{"compound": "hexagonal NbVN₂ (112̄0) surface", "space_group": "P6̄m2", "system": "d_slab = 8.6 Å", "method": "DFT (PBEsol)", "average nearest-neighbor distance [Å]": 2.010, "slab thickness d between the centres of the outermost atoms [Å]": 7.151, "shortest interatomic distance [Å]": 1.885}
{"compound": "rhombohedral RuIr (112̄0) surface", "space_group": "R3̄m", "system": "d_slab = 4.0 Å", "method": "DFT (PBEsol)", "average nearest-neighbor distance [Å]": 2.513, "slab thickness d between the centres of the outermost atoms [Å]": 2.477, "shortest interatomic distance [Å]": 2.436}
{"compound": "monoclinic TiMoAl₄ (001) surface", "space_group": "C2/m", "system": "d_slab = 18.1 Å", "method": "DFT (PBEsol)", "average nearest-neighbor distance [Å]": 2.641, "slab thickness d between the centres of the outermost atoms [Å]": 16.36, "shortest interatomic distance [Å]": 2.585}
{"compound": "trigonal PbBrI", "space_group": "P3m1", "system": "freestanding sheet, 2-layer-thick film", "method": "rev-vdW-DF2", "average nearest-neighbor distance [Å]": 3.124, "geometric thickness (center to center of the outermost atoms) [Å]": 10.30, "mean spacing of neighbouring layers [Å]": 6.701}
{"compound": "monoclinic PtPdSe₂S₂", "space_group": "Pc", "system": "freestanding sheet, 1L", "method": "rev-vdW-DF2", "average nearest-neighbor distance [Å]": 2.304, "geometric thickness (center to center of the outermost atoms) [Å]": 1.447, "lattice parameter along the a axis [Å]": 5.555, "lattice parameter b [Å]": 5.704}
{"compound": "orthorhombic B₃N₂P (100) surface", "space_group": "Imm2", "system": "d_slab = 5.5 Å", "method": "DFT-LDA", "average nearest-neighbor distance [Å]": 1.557, "slab thickness d between the centres of the outermost atoms [Å]": 4.946, "shortest interatomic distance [Å]": 1.466}
{"compound": "monoclinic IrPtSi₂ (001) surface", "space_group": "P2₁/m", "system": "d_slab = 12.1 Å", "method": "DFT (PBEsol)", "average nearest-neighbor distance [Å]": 2.392, "slab thickness d between the centres of the outermost atoms [Å]": 10.64, "shortest interatomic distance [Å]": 2.374}
{"compound": "orthorhombic ordered Ge₀.₅Si₀.₅O₂ (100) surface", "space_group": "Pmn2₁", "system": "d_slab = 5.6 Å", "method": "DFT (PBEsol)", "average nearest-neighbor distance [Å]": 1.725, "slab thickness d between the centres of the outermost atoms [Å]": 5.941, "shortest interatomic distance [Å]": 1.680}
{"compound": "rhombohedral PbSiGe₂ (112̄0) surface", "space_group": "R3m", "system": "d_slab = 8.3 Å", "method": "DFT (PBEsol)", "average nearest-neighbor distance [Å]": 2.489, "slab thickness d between the centres of the outermost atoms [Å]": 7.571, "shortest interatomic distance [Å]": 2.407}
{"compound": "orthorhombic ordered CuCl₀.₅Br₀.₅ (010) surface", "space_group": "Pmc2₁", "system": "d_slab = 6.6 Å", "method": "DFT (PBEsol)", "average nearest-neighbor distance [Å]": 2.273, "slab thickness d between the centres of the outermost atoms [Å]": 4.499, "shortest interatomic distance [Å]": 2.227}
{"compound": "orthorhombic ZrO₂ (100) surface", "space_group": "Pca2₁", "system": "d_slab = 5.3 Å", "method": "DFT (PBE)", "average nearest-neighbor distance [Å]": 2.018, "slab thickness d between the centres of the outermost atoms [Å]": 4.546, "shortest interatomic distance [Å]": 2.012}
{"compound": "CsCl-type AlPd (110) surface", "system": "d_slab = 10.8 Å", "method": "DFT (PBEsol)", "average nearest-neighbor distance [Å]": 2.580, "slab thickness d between the centres of the outermost atoms [Å]": 8.672, "shortest interatomic distance [Å]": 2.533}
{"compound": "YSc3InN5", "space_group": "I4mm", "system": "(110) surface, 4.6 Å film", "method": "DFT (PBEsol)", "average nearest-neighbor distance [Å]": 2.164, "slab thickness d between the centres of the outermost atoms [Å]": 2.431, "shortest interatomic distance [Å]": 2.075}
{"compound": "MoPtNi", "space_group": "Imm2", "system": "(100) surface, 4.0 Å film", "method": "DFT (PBEsol)", "average nearest-neighbor distance [Å]": 2.453, "slab thickness d between the centres of the outermost atoms [Å]": 2.711, "shortest interatomic distance [Å]": 2.220}
{"compound": "NbRu3Al2", "space_group": "P-3m1", "system": "(10-10) surface, 3.8 Å film", "method": "DFT (PBE)", "average nearest-neighbor distance [Å]": 2.531, "slab thickness d between the centres of the outermost atoms [Å]": 2.441, "shortest interatomic distance [Å]": 2.483}
{"compound": "beta-ZrSi (010) surface", "system": "d_slab = 14.9 Å", "method": "DFT (PBE)", "average nearest-neighbor distance [Å]": 2.651, "slab thickness d between the centres of the outermost atoms [Å]": 12.48, "shortest interatomic distance [Å]": 2.463}
{"compound": "Ti3CN2", "space_group": "P-3m1", "system": "(10-10) surface, 5.2 Å film", "method": "DFT (PBE)", "average nearest-neighbor distance [Å]": 1.935, "slab thickness d between the centres of the outermost atoms [Å]": 4.011, "shortest interatomic distance [Å]": 1.902}
{"compound": "orthorhombic Co₃NiB₂ (110) surface", "space_group": "Fmm2", "system": "d_slab = 7.2 Å", "method": "DFT (PBE)", "average nearest-neighbor distance [Å]": 2.038, "slab thickness d between the centres of the outermost atoms [Å]": 6.313, "shortest interatomic distance [Å]": 1.970}
{"compound": "LaSbTe", "space_group": "P4/nmm", "system": "(100) surface, 10.9 Å film", "method": "DFT (PBEsol)", "average nearest-neighbor distance [Å]": 3.108, "slab thickness d between the centres of the outermost atoms [Å]": 8.970, "shortest interatomic distance [Å]": 3.001}
{"compound": "Pt", "system": "thin (001)-oriented layer, ~10 Å thick, outermost Pt replaced by Rh", "method": "DFT (PBE)", "average nearest-neighbor distance [Å]": 2.712, "geometric thickness (center to center of the outermost atoms) [Å]": 7.668, "distance from a substituted site to the nearest host atom in the film [Å]": 2.689}
{"compound": "InAl2N3", "space_group": "P3m1", "system": "(11-20) surface, 6.5 Å film", "method": "DFT (PBE)", "average nearest-neighbor distance [Å]": 1.883, "slab thickness d between the centres of the outermost atoms [Å]": 5.444, "shortest interatomic distance [Å]": 1.791}
{"compound": "AgCuAl3", "space_group": "P3m1", "system": "(11-20) surface, 4.2 Å film", "method": "DFT (PBEsol)", "average nearest-neighbor distance [Å]": 2.552, "slab thickness d between the centres of the outermost atoms [Å]": 2.438, "shortest interatomic distance [Å]": 2.510}
{"compound": "rhombohedral Mg₂AsCl (112̄0) surface", "space_group": "R3m", "system": "d_slab = 8.7 Å", "method": "DFT (PBEsol)", "average nearest-neighbor distance [Å]": 2.474, "slab thickness d between the centres of the outermost atoms [Å]": 7.515, "shortest interatomic distance [Å]": 2.377}
{"compound": "hexagonal ordered Hf₀.₅Zr₀.₅N (112̄0) surface", "space_group": "P6̄m2", "system": "d_slab = 9.5 Å", "method": "DFT (PBE)", "average nearest-neighbor distance [Å]": 2.186, "slab thickness d between the centres of the outermost atoms [Å]": 7.925, "shortest interatomic distance [Å]": 2.072}
{"compound": "monoclinic Sn₂AsPCl₂", "space_group": "Pm", "system": "freestanding sheet, 1L", "method": "r2SCAN+D3(BJ)", "average nearest-neighbor distance [Å]": 2.403, "geometric thickness (center to center of the outermost atoms) [Å]": 3.531, "lattice parameter along the a axis [Å]": 3.997, "lattice parameter b [Å]": 6.916}
{"compound": "cubic CoTi (110) surface", "space_group": "Pm3̄m", "system": "d_slab = 4.2 Å", "method": "DFT (PBEsol)", "remark": "doubtful", "average nearest-neighbor distance [Å]": 2.358, "slab thickness d between the centres of the outermost atoms [Å]": 2.134, "shortest interatomic distance [Å]": 2.358}
{"compound": "TiSi", "system": "(100) film, about 10 Å thick, with Al for the outermost Si", "method": "DFT (PBEsol)", "average nearest-neighbor distance [Å]": 2.468, "geometric thickness (center to center of the outermost atoms) [Å]": 8.298, "distance from a substituted site to the nearest host atom in the film [Å]": 2.444}
{"compound": "NbO", "system": "thin (110)-oriented layer, ~8 Å thick, outermost Nb replaced by Sb", "method": "DFT (PBEsol)", "average nearest-neighbor distance [Å]": 2.051, "geometric thickness (center to center of the outermost atoms) [Å]": 6.391, "distance from a substituted site to the nearest host atom in the film [Å]": 2.116}
{"compound": "MoN", "space_group": "P63/mmc", "system": "(10-10) surface, 12.3 Å film", "method": "DFT (PBEsol)", "average nearest-neighbor distance [Å]": 2.114, "slab thickness d between the centres of the outermost atoms [Å]": 11.21, "shortest interatomic distance [Å]": 2.079}
{"compound": "vacancy-ordered double perovskite Rb₂SnCl₆ (111) surface", "system": "d_slab = 17.5 Å", "method": "DFT (r2SCAN)", "average nearest-neighbor distance [Å]": 2.689, "slab thickness d between the centres of the outermost atoms [Å]": 14.59, "shortest interatomic distance [Å]": 2.438}
{"compound": "ZrTiSn2S8", "space_group": "P2", "system": "sheet, 2 layers", "method": "PBE+D3(BJ)", "average nearest-neighbor distance [Å]": 2.473, "geometric thickness (center to center of the outermost atoms) [Å]": 8.748, "mean spacing of neighbouring layers [Å]": 5.770}
{"compound": "InGaS2", "space_group": "R3m", "system": "sheet, 1 layer", "method": "PBE+D3(BJ)", "average nearest-neighbor distance [Å]": 2.444, "geometric thickness (center to center of the outermost atoms) [Å]": 4.950, "lattice parameter along the a axis [Å]": 3.721}